Computed values

- TiN (space group #225), in shear on (001) along [100], other stresses relaxed: r²SCAN length of the most stretched Ti–N bond at 17.5% shear strain 2.175 angstrom, length of the most stretched Ti–N bond at 21% shear strain 2.209 angstrom, length of the most stretched Ti–N bond at 24.5% shear strain 2.252 angstrom, length of the most stretched Ti–N bond at 28% shear strain 2.312 angstrom, length of the most stretched Ti–N bond at 31.5% shear strain 2.391 angstrom, length of the most stretched Ti–N bond at 35% shear strain 2.494 angstrom
- thallium-doped In₂O₃ (Ia-3) with [Tl_In] = 1.9×10²¹ cm⁻³ (6.25% of that sublattice), periodic array of neutral dopants, site beside 6 O, at the undoped r2SCAN lattice, site symmetry 2, no spin-orbit coupling: LAK on r2SCAN geometries (remark: not checked against measurements; another form is close in energy, and other methods may prefer it) doping shift ΔEv of the lowest-energy component of the split VB edge -0.005 eV, spectral weight of the lowest sublevel of the split valence band edge 75 %, doping-induced shift of the second-lowest sublevel of the split valence band edge 0.090 eV, spectral weight of the second-lowest sublevel of the split valence band edge 21 %
- diamond-cubic Ge (space group Fd-3m), N on Ge's site next to a vacancy of Ge, net spin 0 μB at charge -1 and 1 μB at charge -2: HSE (remark: the spin is unsure; depends on the cell's size; such values missed their lab check) structural relaxation energy of the q = -1 state from the atomic positions of the q = -2 state 0.08 eV, Huang–Rhys factor for lattice relaxation after the charge-state change -2 → -1, evaluated in charge state -1 8.1, effective phonon frequency ħΩ for charge state -1 in the -1/-2 configuration coordinate diagram 10 meV, structural relaxation energy of the q = -2 state from the atomic positions of the q = -1 state 0.10 eV, Huang–Rhys factor for lattice relaxation after the charge-state change -1 → -2, evaluated in charge state -2 11, effective phonon frequency ħΩ for charge state -2 in the -1/-2 configuration coordinate diagram 10 meV
- reaction H2* → 2 H* on Ni/Si-terminated NiSi(111) precovered with 10.4 Si per nm², 1.16 nm² cell: optB88-vdW//rev-vdW-DF2 (remark: the same calculation in rev-vdW-DF2 missed its lab check on clean surfaces' barriers) ETS − EIS, with the adsorbed reactant as initial state 0.44 eV, ETS − E(separately adsorbed products) 1.71 eV, saddle-point energy with respect to the gaseous reactant 0.35 eV, change in apparent activation energy relative to the clean surface, both measured from the gas phase 0.18 eV
- gas-phase reaction Cr(Me-amd)3 → Cr(Me-amd)2 + Me-amd, Me-amd: N,N'-dimethylacetamidinato: a collision-limit estimate on ωB97M-V//PBE0-D3(BJ) (remark: not checked against measurements) log10(k∞,max/s⁻¹) at 200 °C -10.8, log10(k∞,max/s⁻¹) at 300 °C -5.5, log10(k∞,max/s⁻¹) at 400 °C -1.8
- InGaZnO₄ in the amorphous phase, O atom (neighbours Ga at 1.81 Å (which has 4 O), In at 2.12 Å (6 O), In at 2.32 Å (6 O)), defect-free, quenched sample 5, 1 eV broadening, energy scale calibrated to ZnO's measured peak: r2SCAN with half a core hole (remark: such values missed their lab check; a learned potential made the glass) O K-edge onset energy (σ = 0.25 Mb) 531.47 eV, O K-edge absorption centroid position in the 528–548 eV window 538.87 eV, energy of the 1st of 3 peaks in the oxygen K-edge X-ray absorption spectrum 534.7 eV, absorption peak position E_peak at the O K edge (peak 2 of 3) 537.9 eV, energy position of peak 3 of 3 in the O K-edge absorption spectrum 544.6 eV
- amorphous In-Ga-Zn oxide (In:Ga:Zn = 2:1:1), O atom (bonded to 4 In; 3.99 Å from the defect) at an O vacancy (charge 0; the missing O was bonded to 3 In and 1 Zn; nearest metals Zn at 1.7 Å, In at 2.1 Å, In at 2.1 Å, In at 2.6 Å and In at 3.5 Å): HSE06 on r2SCAN geometries (remark: such values missed their lab check; a learned potential made the glass) ¹⁷O NMR quadrupolar coupling parameter C_Q 3.36 MHz
- gaseous BiBr2⁻, triplet, anion of: bismuth dibromide: ωB97X-D3(BJ) energy of zero-point vibrations 0.022 eV
- hydroxylated (101) surface of α-cristobalite SiO₂, 4.9 OH nm⁻², all single silanols, reaction O-SiHCl2* + H2O + H2O → O-SiHCl(OH)* + HCl + H2O (co-reactant's ligand exchange; following O-H* + SiHCl3 → O-SiHCl2* + HCl; the grafted Si is bonded to one O of the surface), 1.63 nm² cell: rev-vdW-DF2//r2SCAN+rVV10 (remark: r2SCAN+rVV10 missed its lab check on barriers; a higher saddle may lie on the way) barrier height referenced to the adsorbed state 0.62 eV, ETS − E(separated reactants) -0.60 eV, reverse reaction barrier relative to the adsorbed product state 0.55 eV, overall activation energy, largest rise from any state to a later one, with desorption included 0.89 eV
- initially bare monoclinic HfO2(-111), after replacing 6.9 O per nm² by 2 F each, reaction O(surface) + F2(g) → 2 F(surface) + 1/2 O2(g), 1.31 nm² cell: rev-vdW-DF2//r2SCAN+rVV10 (remark: not checked against measurements) avg. reaction energy, zero to current coverage -4.64 eV
- In-Ga-Zn oxide (amorphous, 4:1:1 metal atomic ratio), O atom (bonded to 3 In and 1 Zn; 3.83 Å from the defect) at an O vacancy (charge 0; the missing O was bonded to 3 In and 1 Zn; nearest metals Zn at 1.9 Å, In at 2.0 Å, In at 2.1 Å, In at 2.3 Å and In at 3.7 Å): r²SCAN (remark: not checked against measurements; a learned potential made the glass; it may ionize in a larger cell; with the core hole its sign may differ) initial-state O 1s core-level binding energy shift relative to the O average in the defect-free film 0.25 eV, O 1s binding energy shift in the initial-state approximation, relative to the same atom without the defect -0.18 eV
- polar Pca2₁ phase of HfO₂ with 3.12 cat.% Ba and compensating vacancies on 1.56% of O sites, (111) film at +2% biaxial strain, one quasi-random Hf31BaO63 cell, single domain, axis 1 the long one and 3 along the polarization as counted from fluorite: r2SCAN+rVV10 (remark: not checked against measurements) elastic tensor component C44 87 GPa, elastic tensor component C55 71 GPa, elastic tensor component C66 109 GPa
- ZrSi₂ (space group #63), V_Zr-V_Si divacancy: r2SCAN + transition-state theory with r2SCAN vibrations (remark: this method missed its lab check on diffusion in compounds; a lower path may exist) base-10 logarithm of the c-axis defect diffusivity in cm²/s at 300 °C -21.2
- SiF₃N(CH₃)₂* dissociation to N(CH₃)₂* and SiF₃* on the silicon-terminated hexagonal MoSi₂(101̄1) surface: optB88-vdW//rev-vdW-DF2 (remark: not checked against measurements) ΔE of reaction with adsorbates at infinite separation -0.37 eV
- NH₂/NH-terminated β-Si₃N₄(101̄0) with 4.5 NH₂ nm⁻² and 4.5 NH nm⁻², Si atom (in C3H9Si; bonded to 3 C, and to N of the surface) of the adsorbed product of the step N-H* + SiMe3(NMe2) → N-SiMe3* + HNMe2, coverage 0.76 per nm²: r2SCAN on r2SCAN+rVV10 geometries (remark: the product may have lower forms) Q_Bader of Si (ground state) 2.87 e, Bader atomic charge q(Si) in the core-hole final state, hole charge counted 2.15 e, increase in the adsorbate's Bader electron population with the core hole (an overestimate of the charge transfer) 0.32
- reaction Rh(cod)(Cp)* → Rh(cyclo[CCHCHCHCH])(cod)* + H* on Rh(111) precovered with 5.1 O per nm², 1.57 nm² cell, cod: 1,5-cyclooctadiene: rev-vdW-DF2 (remark: this method missed its lab check on clean surfaces' barriers; the barrier may be too high, as the path starts above the reactants' lowest state; any barrier to entering the layer is left out) saddle-point energy with respect to the gaseous reactant -0.90 eV